DFT results

r2SCAN meta-GGA predicts that Sc₂ZrPd₃ (space group Cmmm) has a plasma frequency of 5.39 eV, a rms Fermi velocity of 4.97 ×10⁵ m/s, a resistivity times mean free path of 8.99 ×10⁻¹⁶ Ω m², a lowest plasma frequency of 4.87 eV, a highest plasma frequency of 5.65 eV and a resistivity times mean free path along best axis of 8.15 ×10⁻¹⁶ Ω m².